crystal & space group & system & theory & remark & result & experiment \\
\hline
CS$_2$Zr$_2$ & I4/mmm, no. 139 & - & PBE+D3(BJ) & - & K$_0$ 61 GPa & - \\
Sr2GaTaO6 & Fm-3m & +3% biaxial strain in the (110) plane, other dimensions held & PBEsol & without LO-TO splitting & maximum zone-center phonon frequency (no LO-TO splitting) 789 cm-1 & - \\
wurtzite GaN & P63mc & - & HSE06@PBE & - & calculated VBM–CBM gap 2.92 eV & band gap 3.4 eV (wurtzite, at Γ) \\
NNbTa & P4/nmm, no. 129 & - & PET-MAD-S 1.6 (machine-learned potential) & - & atomic volume 13.0 Å³ per atom & - \\
AlCoMo$_2$ & F-43m, no. 216 & - & MACE-MPA-0 (machine-learned potential) & - & polycrystalline longitudinal sound velocity 6.128 km/s; transverse elastic wave velocity in the polycrystal 2.749 km/s; θ$_D$ from elastic constants 383.6 K & - \\
CdSSeZn & P3m1, no. 156 & (0001) biaxial strain, ε = -2.25% & PBEsol+D3(BJ)+U & - & strain energy 8.247 meV per atom; average in-plane stress (tensile positive) -2.509 GPa & - \\
Re1 Se2 Te2 W1 & No. 187 & - & LDA & - & DOS near E$_F$ (about ±0.2 eV) 0.438 states/eV per atom & - \\
AsGa$_3$PSb & Imm2, no. 44 & - & PET-MAD-S 1.6+D3(BJ) (machine-learned potential) & - & K$_0$ 65 GPa & - \\
AgAl5S8 & F-43m & - & PBE & without LO-TO splitting & maximum zone-center phonon frequency (no LO-TO splitting) 455 cm-1 & - \\
rutile GeO$_2$ & - & - & TPSS & without LO-TO splitting & maximum zone-center phonon frequency (no LO-TO splitting) 820 cm-1 & highest zone-centre phonon 870 cm⁻¹ (rutile, B2g Raman) \\
HfTi4Se10 & P-3m1 & +1.5% uniaxial strain along [1-100] & PBE+D3(BJ) & - & atomic volume 21.4 Å³ per atom & - \\
ReRu & P3m1 & - & r2SCAN & - & DOS near E$_F$ (about ±0.2 eV) 0.704 states/eV per atom & - \\